Calculated properties

When the (010) surface of Mn₂O(BO₃) [P2₁/c, #14] (on: cation) is calculated with r2SCAN+U, the E_ads(CO) on a metal or metalloid ion is -0.51 eV.
When the (131) surface of Li3CoMn2O6 [C2] (on: cation) is calculated with r2SCAN meta-GGA, the E_ads(CO) on a metal or metalloid ion is -0.78 eV, the E_ads(H₂O) on a metal or metalloid ion is -0.62 eV and the E_ads(CO) − E_ads(H₂O) on a metal or metalloid ion is -0.16 eV.